DFT results

- clean Ta(110) surface after uptake of 6.5 O atoms/nm², simulation cell with a 0.92 nm² cross-section parallel to the surface: r2SCAN+rVV10 (remark: from a provisional projection) mean ICOHP of the intact Ta–Ta back bonds before modification, for surface Ta bonded to 2 O of the added atoms -2.38 eV, mean ICOHP per intact Ta–Ta back bond in the modified surface, surface Ta carrying 2 added O -1.85 eV